Formula & System & Method & Remark & Result \\
\hline
single Nb atom on freestanding pristine monolayer PtSe₂ in the 1T phase & - & RPBE on r²SCAN+rVV10 geometries & not checked against measurements; may not be converged & Eb for penetration through the sheet, from the landing site 1.03 eV \\
slab model of the orthorhombic Pca21 Hf₀.₅Zr₀.₅O₂ (110) surface (free-standing, 8 cation layers) & [001] polar axis, Hf and Zr on alternating atomic planes, H₂O adsorbed on both surfaces at 4 per 37 Å² each & r²SCAN+rVV10 & this method missed its lab check & surface formation energy (mean of both faces, relative to the crystal and free H2O at 0 K) -0.68 J/m²; ΔE_ads per H₂O vs. the bare slab (exothermic if negative) -1.520 eV \\
gaseous ZnEt2(NCMe)⁻ & doublet, anion of: (acetonitrile)diethylzinc & ωB97X-D3(BJ) & the ion is at best metastable & ZPE correction 4.680 eV \\
gas-phase ion-pair formation e⁻ + ZrCl2(OiPr) → ZrCl(OiPr)⁺ + Cl⁻ + e⁻ & - & ωB97M-V//ωB97X-D3(BJ) & not checked against measurements & reaction threshold energy from thermochemistry at 0 K 8.10 eV \\
a Si vacancy near the interface of SiO2 on Si(111) & 0.9 Å into the Si from interface 1, at a site bonded to 1 O + 3 Si, Fermi level at the VBM of Si, against Si & r²SCAN & one site in one model; includes a wider rearrangement of the stack; the carrier is trapped on other atoms nearby; a lower state of another sort isn't counted; not checked against measurements & E^f (q = -2) 5.13 eV \\
atomic H adsorbed on Al-terminated RuAl(100) precovered with 1.9 tmm per nm² & 1.07 nm² cell, tmm: trimethylenemethane & rev-vdW-DF2 & - & net charge of the adsorbed species by Bader analysis -0.76 e; Δφ on adsorption 0.28 eV; highest harmonic wavenumber of the adsorbate 1680 cm^-1 \\
reaction Rh(cod)(Cp)* → Rh(cod)* + (Cp)* on Rh(111) & cod: 1,5-cyclooctadiene & harmonic transition-state theory on RPBE//rev-vdW-DF2 & the path may rise further; only an estimate, as no saddle converged; the reactant is unbound in this method, so this means little & log10 of the forward rate constant in s⁻¹ at 200 °C 6.5; log10 of the forward rate constant in s⁻¹ at 300 °C 7.5; log10 of the forward rate constant in s⁻¹ at 400 °C 8.2 \\
gaseous Ir(PMe3)⁻ & singlet, anion of: (trimethylphosphine)iridium & PBE0-D3(BJ)//ωB97X-D3(BJ) & a ground state's spin is unsure; more diffuse functions might bind the anion more; the ion is at best metastable & S–T gap E_triplet − E_singlet (without ZPVE) 0.14 eV \\
H interstitial in a metal–insulator–metal stack of amorphous Al₂O₃ with Pt(111) electrodes & separation of 1.1 Å from the electrode's top atomic plane facing interface 1, areal concentration 9.9×10¹³ cm⁻² & HSE & one site in one model; run without spin; only its sign was checked against measurements & change in electron barrier height, ΔΦB,n (positive = higher EWF) 0.00 eV \\
gaseous CoBr(CO) & name: bromo(carbonyl)cobalt & r²SCAN-D4//ωB97X-D3(BJ) & not checked against measurements & vertical ionization potential 9.06 eV; adiabatic ionisation energy 9.02 eV; EA_v 1.71 eV; adiabatic electron affinity 2.03 eV; VDE of the anion 2.13 eV \\
regular Zn-O bond near the a-HfO₂/a-InGaZn₄O₇ interface & 0.2 Å into the amorphous HfO2 from interface 1, total charge 0, reaction: among the atoms of Zn-O + H2O, a step that breaks O-Hf and O-H and forms Ga-O, Zn-O, Zn-O, O-Hf and O-H & HISS & one path at one site in one model; an end point may not be fully relaxed; the products have a lower arrangement; not checked against measurements & EFS − EIS 0.53 eV \\
reaction of Si(OH)₃-OH with HF in water that breaks the Si-O bond & no further explicit waters, etchant at 1 mol/L, associative path & ωB97M-V/SMD//B3LYP-D4 & this method missed its lab check & ΔEel(separated reactants → reactant complex) -27.5 kJ/mol; relative electronic energy of TS1 (Si–F formation and H transfer, separated reactants set to zero) 53.8 kJ/mol; relative electronic energy of the adduct intermediate (separated reactants set to zero) -45.9 kJ/mol; electronic energy of the silicon–oxygen bond cleavage transition state (TS2) referenced to the infinitely separated reactants -43.7 kJ/mol; electronic energy change from the isolated reactants to the product complex -62.1 kJ/mol \\